{"compound": "CH5N3", "space_group": "P2_12_12_1", "method": "r2SCAN+rVV10", "EFG tensor eigenvalue V_zz for C [×10²¹ V/m²]": -3.93, "EFG asymmetry (C)": 0.12}